At the r2SCAN level, La2Pt4AlSi3 in P-4m2 shows an electronic DOS at the Fermi energy of 0.49 per eV per atom.
At the r2SCAN level, Zr6AlN in R-3, rhombohedral shows an average interband ε₂ between 800 and 2500 nm of 39.
According to r2SCAN, RbZnP3O9 in R32, rhombohedral has a bulk-to-shear modulus ratio of 1.56, a speed of sound (longitudinal) of 5.68 km/s, a transverse elastic wave velocity v_t of 3.34 km/s, an average elastic wave velocity v_m of 3.70 km/s, a θ_D of 438 K and a κ_ph,min of 1.1 W/(m K).
According to r2SCAN+rVV10, HgCdSe2 in Pmn21 has a Cd-site V_zz of 0.51 ×10²¹ V/m² and an asymmetry parameter η of the Cd EFG tensor of 0.04.
According to r2SCAN, Li2SrPuO6 in R-3, rhombohedral has a formation enthalpy of -2.35 eV per atom.
According to r2SCAN, WRhIr in P21/m, monoclinic has a C46 of -1.8 GPa.
According to r2SCAN, MnRh14Ir in P4/mmm, tetragonal has a magnitude of the spin contribution to the manganese magnetic moment in the presence of SOC of 3.79 μB.
At the r2SCAN level, Y4As2PSe in P2/m, monoclinic shows a spectral reflectance R(λ) at 450 nm of 34 %, a spectral reflectance R(λ) at 550 nm of 30 %, a spectral reflectance R(λ) at 633 nm of 28 % and a spectral reflectance R(λ) at 650 nm of 28 %.
According to r2SCAN+U, SrCd2CoF8 in P2/m has an average partial charge on strontium by Bader partitioning of 1.71 e, an average partial charge on cadmium by Bader partitioning of 1.53 e, an average partial charge on cobalt by Bader partitioning of 1.57 e and an average partial charge on fluorine by Bader partitioning of -0.79 e.
At the r2SCAN level, FeCo3 in Immm shows a net magnetic moment μ of 2.15 μB/atom.
At the r2SCAN level, Rb3Ca2PaO6 in C2/m, monoclinic shows a conduction-band effective mass along the [101] axis of 8.0 m_0, a m_e*[010] of 15 m_0 and an electron effective mass m_e* at 6° to [10−1] of 30 m_0.
At the r2SCAN level, Mg8Rh2Ag in Cmmm shows a minimum magnesium–rhodium bond distance d_min of 2.61 angstrom, a Mg–Mg nearest-neighbor distance of 2.74 angstrom and a minimum magnesium–silver bond distance d_min of 2.83 angstrom.